Ti2V2AlN3 (space group P63/mmc), S replacing N (next to 6 Ti), 16.7% S-doped
functional: BLYP
DOS within ~0.4 eV of EF: 0.616 states/eV per atom

ScBN2 (space group P3m1), (11-20) surface, 9.1 Å film
functional: HSE06
ionization potential (IP): 2.98 eV

KScSeTe (space group R3m), neutral Se vacancy, 28-atom supercell
functional: DD-RSH-CAM
remark: doubtful: the moment doesn't fit the electron count, so bands are partly filled on this k-mesh
calculated maximum gap around the Fermi energy: 1.092 eV
calculated E_LUMO − E_HOMO: 0.000 eV
total spin moment per cell: 0.750 Bohr magnetons
maximum site-projected spin moment: 0.064 Bohr magnetons

(110)-oriented HfPd4Zn5 surface (space group P4/mmm), 8.7 Å thick layer
functional: HISS
DOS within ~0.2 eV of EF: 0.399 states/eV per atom

Sc6Pb2S (space group P-3m1)
functional: r²SCAN
average volume per atom: 22.6 Å³/atom

AlBN2 (space group P-4m2), (100) surface, 12.6 Å film
functional: HSE12s
calculated Eg: 3.74 eV

(100)-oriented ZrTiAs surface (space group I4/mmm), 5.6 Å thick layer
functional: r²SCAN
DOS within ~0.2 eV of EF: 1.323 states/eV per atom

WIr2Ga (space group P4/mmm)
functional: PBEsol
bulk modulus: 287 GPa

SrIr2In2 (space group I4/mmm), Cd replacing In, 1 of 10 replaced
functional: OFR2
remark: doubtful: it includes the strain energy of another functional's geometry
substitution energy: 0.59 eV

(111)-oriented Ni6BSn2 surface (space group Fm-3m), 17.4 Å thick layer
functional: PBEsol
vacuum work function: 4.86 eV

ordered Sc2Al0.5In0.5Si2 (space group P4/m)
functional: PBEsol
average volume per atom: 17.6 Å³/atom

InGa5PAs5 (space group Pm), Al replacing Ga (site 4 of 5), 1 of 10 replaced
functional: HSE06
substitution energy: -0.32 eV

(100)-oriented PtNi8 surface (space group I4/mmm), 3.7 Å thick layer
functional: r²SCAN
surface formation energy: 2.33 J m⁻²

(110)-oriented Sc5Ir4In surface (space group P4/mmm), 8.8 Å thick layer
functional: PET-OMat-S (machine-learned potential)
surface formation energy: 1.49 J m⁻²

Al6N2P3As (space group Cm), Ga replacing Al (site 6 of 6), 1 of 18 replaced
functional: r²SCAN
substitution energy: 0.82 eV

(010)-oriented Yb2OS2 surface (space group P21/c), 13.4 Å thick layer
functional: r²SCAN
surface formation energy: 1.27 J m⁻²